| Compound | Symmetry | Functional | Remark | Average altermagnetic spin splitting (HSE06) [eV] |
|---|---|---|---|---|
| monoclinic MgFe₃O₂(PO₄)₂ | C2 | a study of an altermagnet's splitting in HSE06 (with r2SCAN+U's k-mesh correction) | from a coarse k-mesh | 0.307 |
| CaFe2O4 | Fd-3m | a test of r2SCAN+U+rVV10's magnetic order (no splitting calculated) | - | 0.000 |
| monoclinic OsO₂F | C2 | a study of an altermagnet's splitting in HSE06 (with r2SCAN+rVV10's k-mesh correction) | - | 0.066 |
| monoclinic Tl₂Cu₃Pd₂PtO₈ | C2/c | a study of an altermagnet's splitting in HSE06 (with r2SCAN+rVV10's k-mesh correction) | from a coarse k-mesh | 0.065 |
| RbNiBr3 | P63/mmc | a test of r2SCAN+U+rVV10's magnetic order (no splitting calculated) | - | 0.000 |
| TlCuFe2S4 | Cm | a study of an altermagnet's splitting in HSE06 (with r2SCAN's k-mesh correction) | from a coarse k-mesh | 0.097 |
| monoclinic ordered Na₀.₅Li₀.₅FeF₃ | Pc | a study of an altermagnet's splitting in HSE06 (with r2SCAN's k-mesh correction) | from a coarse k-mesh | 0.003 |
| Ca3OsO6 | P21/c | a test of r2SCAN's magnetic order (no splitting calculated) | - | 0.000 |
| monoclinic LiMnO₂ | C2/c | a study of an altermagnet's splitting in HSE06 (with r2SCAN's k-mesh correction) | from a coarse k-mesh | 0.155 |
| tetragonal BaMoO₃ | P4/mmm | a test of r2SCAN+U's magnetic order (no splitting calculated) | - | 0.000 |
| monoclinic RbCoO₂ | P2₁/c | a study of an altermagnet's splitting in HSE06 (with r2SCAN+U's k-mesh correction) | from a coarse k-mesh | 0.020 |
| VO(OH) | Pc | a test of r2SCAN+U's magnetic order (no splitting calculated) | - | 0.000 |